Calculated properties

Experiment gives SF7B (phase not stated) a formation enthalpy of -2025 kJ/mol (298 K). When orthorhombic SF7B (P212121) is calculated with r2SCAN+rVV10, the ΔHf is -2.37 eV atom⁻¹.
Measurements on ZrSe2O6 (phase not stated) find a formation enthalpy of -1609.5 kJ/mol (298.15 K, HF solution calorimetry). We ran r2SCAN+rVV10 on monoclinic ZrSe2O6 (P21/c) and found that its ΔHf is -1.82 eV atom⁻¹.
When hexagonal YbLa4Si3O13 (P63) is calculated with r²SCAN, the ΔHf is -3.55 eV atom⁻¹.
When trigonal Sc2O2Se (P-3m1) is calculated with r2SCAN+rVV10, the ΔHf is -3.27 eV atom⁻¹.
When tetragonal PbPdTi (P-4m2) is calculated with r²SCAN, the ΔHf is -0.35 eV atom⁻¹.
When monoclinic Ga4GeTe2Se2 (C2) is calculated with r2SCANh, the ΔHf is -0.50 eV atom⁻¹.
We ran r²SCAN on triclinic MoTa2SnTeSe2S3 (P-1) and found that its ΔHf is -0.84 eV atom⁻¹.
We ran rev-vdW-DF2 on wurtzite-derived Mg2SbN3 and found that its ΔHf is -0.48 eV atom⁻¹.
We ran r2SCAN+rVV10 on monoclinic Sr2PH (P21/c) and found that its ΔHf is -1.08 eV atom⁻¹.
We ran r²SCAN on cubic ThBa6O8 (Fm-3m) and found that its ΔHf is -3.02 eV atom⁻¹.
When cubic Pd6ZrLu (Fm-3m) is calculated with r²SCAN, the ΔHf is -0.90 eV atom⁻¹.
When tetragonal Au18Mg16La6Sr2Ba5Te13 (P4/mmm) is calculated with r²SCAN, the ΔHf is -1.16 eV atom⁻¹.
We ran r2SCANh on orthorhombic Ta2Lu5Rb3O14 (Cmcm) and found that its ΔHf is -3.23 eV atom⁻¹.
We ran r2SCAN+U on Ti2Sb2O7 (P21) and found that its ΔHf is -2.40 eV atom⁻¹.
We ran r2SCAN+rVV10 on TaNb2Ga2 (P4/mbm) and found that its ΔHf is -0.46 eV atom⁻¹.
When triclinic Cs4Te3SeS2 (P1) is calculated with r2SCAN+rVV10, the ΔHf is -1.00 eV atom⁻¹.
We ran HSE on HgGa2SiAs4 (I-42m) and found that its ΔHf is -0.25 eV atom⁻¹.
When tetragonal Ni2NdSb2 (I4/mmm) is calculated with r²SCAN, the ΔHf is -0.64 eV atom⁻¹.
When rhombohedral BeZn3B6O13 (R3m) is calculated with GGA-PBEsol, the ΔHf is -2.29 eV atom⁻¹.
When cubic Re4TaLi (F-43m) is calculated with r²SCAN, the ΔHf is 0.09 eV atom⁻¹.
We ran r2SCAN+U on cubic Pt12FeO16 (Fm-3) and found that its ΔHf is -0.72 eV atom⁻¹.
When trigonal SrBaSi4 (P-3m1) is calculated with r²SCAN, the ΔHf is -0.42 eV atom⁻¹.
We ran r2SCAN+rVV10 on BaZrTe3 (P63/mmc) and found that its ΔHf is -1.40 eV atom⁻¹.
When PaRu3C (Pm-3m) is calculated with r2SCAN+rVV10, the ΔHf is -0.33 eV atom⁻¹.
Measurements on Sc2S3 (Fddd) find a formation enthalpy of -1171.5 kJ/mol, or -2.4284 eV/atom (298 K). We ran r²SCAN on monoclinic Sc2S3 (C2/m) and found that its ΔHf is -2.17 eV atom⁻¹.
When orthorhombic Cd5Nb3Ti2 (Amm2) is calculated with r²SCAN, the ΔHf is 0.01 eV atom⁻¹.
Measurements on PbS (Fm-3m) find a formation enthalpy of -100 kJ/mol (298 K). We ran optB86b-vdW on orthorhombic PbS (Cmcm) and found that its ΔHf is -0.56 eV atom⁻¹.
When monoclinic C16H20B2N2 (P21/c) is calculated with r2SCAN+D4, the ΔHf is 0.00 eV atom⁻¹.
When cubic Al3Ga4Sr4Ge16 (P-43n) is calculated with r²SCAN, the ΔHf is -0.30 eV atom⁻¹.
We ran r2SCAN+rVV10 on rhombohedral BiPbBa2O6 (R-3) and found that its ΔHf is -2.04 eV atom⁻¹.
We ran r2SCAN+rVV10 on rhombohedral AlGaSe3 (R3m) and found that its ΔHf is -0.83 eV atom⁻¹.
We ran SCAN on triclinic NaPbLaSnP4S12 (P1) and found that its ΔHf is -0.80 eV atom⁻¹.